When monoclinic W₄Se₃Te₅ (space group No. 6) ((001) plane strained biaxially by +1%) is calculated with r2SCAN+D3(BJ), the longest center-to-vertex distance in the W coordination polyhedron is 2.868 angstrom and the strain component in the direction normal to (001) is -0.835 %.
When monoclinic W₃Mo₅ (space group No. 5) ((001) plane strained biaxially by +1.2%) is calculated with r2SCAN, the longest center-to-vertex distance in the W coordination polyhedron is 2.771 angstrom and the strain component in the direction normal to (001) is -1.051 %.
When monoclinic Nb₂WMo (space group No. 10) ((100) plane strained biaxially by -1.2%) is calculated with LDA, the longest center-to-vertex distance in the W coordination polyhedron is 2.792 angstrom and the strain component in the direction normal to (100) is 1.636 %.
When monoclinic TiTa₂W₃ (space group No. 10) ((100) plane strained biaxially by +1.2%) is calculated with r2SCAN, the longest center-to-vertex distance in the W coordination polyhedron is 3.252 angstrom and the strain component in the direction normal to (100) is -1.121 %.